DFT results

We ran HSE06 ΔSCF on r2SCAN+rVV10 geometries on a surface Hf atom (bonded to 6 O, and to O of the adsorbate; 1.8 Å below the adsorbate-free surface's top heavy atom; one of 2 alike) beside reacted acetylacetone (enol) (split into C5H7O2 (on Hf) and H (on O)) on monoclinic HfO₂(1̄11) hydroxylated to 2.3 bridged and 2.3 terminal OH groups/nm² (coverage 0.76 per nm²) (remark: its lab check passed, but had no case like this; its calibration, in a metal, may not carry over; other products may be lower; less sure for a transition metal in a compound) and found that its Hf 4f7/2 XPS binding energy referred to the vacuum level of the surface before adsorption and calibrated to a single measured peak is 21.43 eV.
We ran DFT-HSE06 on a carbon-on-oxygen substitution adjacent to hydrogen in an interstitial position in low quartz (silicon(IV) oxide) (in its lowest form at each charge) (remark: not checked against measurements) and found that its change in defect formation energy at -1.5% volumetric strain under hydrostatic deformation, charge state +1, Fermi level at the VBM is 13 meV, its change in defect formation energy at +1.5% volumetric strain under hydrostatic deformation, charge state +1, Fermi level at the VBM is -9 meV, its formation enthalpy change of the defect in charge state +1 with -2% equibiaxial strain in the (001) plane, Fermi energy at the valence-band edge is 17 meV, its strain-induced shift in formation energy for the lowest-energy defect orientation, uniaxial stress along [100], -1% strain, q = +1, EF = E_VBM is -13 meV and its strain-induced shift in formation energy for the lowest-energy defect orientation, uniaxial stress along [100], +1% strain, q = +1, EF = E_VBM is -12 meV.